Simulation summary

## monoclinic HfO2 [P21/c], Zr-vacancy pair (Zr_Hf–V_O), on the O site with 3 Hf neighbours at a mean 2.08 Å, net spin 0 μB at charge +2 and 1 μB at charge +1
HSE06 + one-dimensional multiphonon theory results
remark: other routes probably dominate; such values missed their lab check badly, and real capture can be far faster
direct nonradiative multiphonon electron capture cross section at T = 300 K, initial charge state +2: 3.5e-17 cm²
direct nonradiative multiphonon electron capture cross section at T = 150 K, initial charge state +2: 2e-17 cm²
direct nonradiative multiphonon electron capture cross section at T = 450 K, initial charge state +2: 6.6e-17 cm²
direct multiphonon electron capture coefficient at 300 K for the defect in charge state +2: 3.2e-10 cm³/s
E_a of the electron capture cross section around 300 K, defect initially in charge state +2: 0.04 eV

## monoclinic ZrO2 [P21/c], Cr on Zr's site, net spin 1 μB at charge +1 and 2 μB at charge 0
DD-r²SCAN + one-dimensional multiphonon theory with HSE06 coupling results
remark: the host also self-traps holes; such values missed their lab check badly, and real capture can be far faster
direct multiphonon-emission cross section for valence-band hole capture at 300 K, q = 0: 1e-15 cm²

## wurtzite AlN [P63mc], interstitial C, net spin 1 μB at charge -1 and 0 μB at charge -2, in a metastable form at charge -1
HSE06 + one-dimensional multiphonon theory results
remark: such values missed their lab check badly, and real capture can be far faster
direct nonradiative multiphonon electron capture cross section at T = 300 K, initial charge state -1: 8.7e-22 cm²
direct nonradiative multiphonon electron capture cross section at T = 150 K, initial charge state -1: 2e-22 cm²
direct nonradiative multiphonon electron capture cross section at T = 450 K, initial charge state -1: 1.7e-21 cm²
direct multiphonon electron capture coefficient at 300 K for the defect in charge state -1: 1.9e-14 cm³/s
E_a of the electron capture cross section around 300 K, defect initially in charge state -1: 0.05 eV

## wurtzite GaN [P63mc], interstitial O atom (O_i), net spin 1 μB at charge -1 and 0 μB at charge -2, in a metastable form at charge -2
HISS + one-dimensional multiphonon theory with HSE06 coupling results
remark: one charge is never the lowest (negative U); depends on where the coupling is taken; such values missed their lab check badly, and real capture can be far faster
direct nonradiative multiphonon electron capture cross section at T = 300 K, initial charge state -1: 1.3e-18 cm²

## beta-Si3N4 [P63/m], Ag on Si's site, net spin 3 μB at charge 0 and 2 μB at charge -1
HISS + one-dimensional multiphonon theory with HSE06 coupling results
remark: from an extrapolated curve; other routes probably dominate; such values missed their lab check badly, and real capture can be far faster
direct multiphonon-emission cross section for valence-band hole capture at 300 K, q = -1: 1.4e-15 cm²

## 4H-SiC, Ni-on-Si substitution (Ni_Si), on the hexagonal site of Si, net spin 3 μB at charge -1 and 2 μB at charge -2
HISS + one-dimensional multiphonon theory with HSE06 coupling results
remark: from an extrapolated curve; such values missed their lab check badly, and real capture can be far faster
direct nonradiative multiphonon electron capture cross section at T = 300 K, initial charge state -1: 4.4e-21 cm²

## zinc-blende Si0.5Ge0.5, interstitial Ge (Ge_i), an ordered alloy, net spin 1 μB at charge +1 and 0 μB at charge 0, in a metastable form at charge +1
HISS + one-dimensional multiphonon theory with HSE06 coupling results
remark: one charge is never the lowest (negative U); the same atoms are lower as another defect; one vibration describes it poorly; such values missed their lab check badly, and real capture can be far faster
direct multiphonon-emission cross section for valence-band hole capture at 300 K, q = 0: 3.2e-14 cm²

## InGaZnO4 [P2/m], Se on O's site, with its cations ordered, on the O site with 2 Ga + 2 Zn neighbours at a mean 2.03 Å, net spin 0 μB at charge +2 and 1 μB at charge +1
DD-r²SCAN + one-dimensional multiphonon theory with HSE06 coupling results
remark: one charge is never the lowest (negative U); one vibration describes it poorly; from an extrapolated curve; other routes probably dominate; such values missed their lab check badly, and real capture can be far faster
direct nonradiative multiphonon electron capture cross section at T = 300 K, initial charge state +2: 2.3e-14 cm²

## alpha-quartz SiO2 [P3221], Re on Si's site, net spin 4 μB at charge -1 and 3 μB at charge -2, in a metastable form at charge -2
HISS + one-dimensional multiphonon theory with HSE06 coupling results
remark: the spin is unsure; a lower electronic state was found; one vibration describes it poorly; the repulsion is overstated; depends on where the coupling is taken; such values missed their lab check badly, and real capture can be far faster
direct nonradiative multiphonon electron capture cross section at T = 300 K, initial charge state -1: 1.2e-18 cm²

## β-Ga2O3, Hg-on-Ga substitution (Hg_Ga), on the Ga site with 6 O neighbours at a mean 2.00 Å, net spin 1 μB at charge 0 and 0 μB at charge -1
HISS + one-dimensional multiphonon theory with HSE06 coupling results
remark: depends on where the coupling is taken; such values missed their lab check badly, and real capture can be far faster
direct nonradiative multiphonon electron capture cross section at T = 300 K, initial charge state 0: 7.9e-24 cm²

## α-Al2O3 [R-3c], P on O's site, net spin 0 μB at charge +3 and 1 μB at charge +2, in a metastable form at charge +2
HSE06 + one-dimensional multiphonon theory results
remark: it has rearranged away from the named sites; one charge is never the lowest (negative U); other routes probably dominate; depends on where the coupling is taken; such values missed their lab check badly, and real capture can be far faster
direct nonradiative multiphonon electron capture cross section at T = 300 K, initial charge state +3: 2.3e-18 cm²
direct nonradiative multiphonon electron capture cross section at T = 150 K, initial charge state +3: 3.2e-18 cm²
direct nonradiative multiphonon electron capture cross section at T = 450 K, initial charge state +3: 3.1e-18 cm²
direct multiphonon electron capture coefficient at 300 K for the defect in charge state +3: 4.4e-11 cm³/s
E_a of the electron capture cross section around 300 K, defect initially in charge state +3: 0.00 eV

## zinc-blende GaAs [F-43m], vacancy of Ga, net spin 3 μB at charge 0 and 2 μB at charge -1
r²SCAN + one-dimensional multiphonon theory with HSE06 coupling results
remark: the spin is unsure; the carrier changes its orbital on the way; from an extrapolated curve; near or past the s-wave limit, so it only shows fast capture; such values missed their lab check badly, and real capture can be far faster
direct multiphonon-emission cross section for valence-band hole capture at 300 K, q = -1: 4.8e-14 cm²

## C [Fd-3m], Fe on a lattice site (Fe_C), net spin 1 μB at charge +1 and 0 μB at charge 0
HSE06 + one-dimensional multiphonon theory results
remark: other routes probably dominate; depends on where the coupling is taken; such values missed their lab check badly, and real capture can be far faster
direct multiphonon-emission cross section for valence-band hole capture at 300 K, q = 0: 2.1e-21 cm²
direct multiphonon-emission cross section for valence-band hole capture at 150 K, q = 0: 2.9e-21 cm²
direct multiphonon-emission cross section for valence-band hole capture at 450 K, q = 0: 1.8e-21 cm²
direct multiphonon hole capture coefficient at 300 K for the defect in charge state 0: 3.1e-14 cm³/s
activation energy of the hole capture cross section near 300 K for charge state 0: -0.01 eV

## zincite (ZnO), Mn-on-Zn substitution (Mn_Zn), net spin 4 μB at charge +1 and 5 μB at charge 0
r²SCAN + one-dimensional multiphonon theory with HSE06 coupling results
remark: other routes probably dominate; such values missed their lab check badly, and real capture can be far faster
direct nonradiative multiphonon electron capture cross section at T = 300 K, initial charge state +1: 9.5e-17 cm²

## diamond cubic Si [Fd-3m], Ga-C pair (Ga_Si–C_i), net spin 0 μB at charge +1 and 1 μB at charge 0, in a metastable form at charge 0
HISS + one-dimensional multiphonon theory with HSE06 coupling results
remark: it has rearranged away from the named sites; one vibration describes it poorly; from an extrapolated curve; near or past the s-wave limit, so it only shows fast capture; such values missed their lab check badly, and real capture can be far faster
direct nonradiative multiphonon electron capture cross section at T = 300 K, initial charge state +1: 1.8e-13 cm²

## bixbyite In2O3 [Ia-3], In vacancy (V_In), on the In site with 6 O neighbours at a mean 2.19 Å, net spin 1 μB at charge 0 and 0 μB at charge -1
DD-r²SCAN + one-dimensional multiphonon theory with HSE06 coupling results
remark: one charge is never the lowest (negative U); other routes probably dominate; such values missed their lab check badly, and real capture can be far faster
direct nonradiative multiphonon electron capture cross section at T = 300 K, initial charge state 0: 9.8e-21 cm²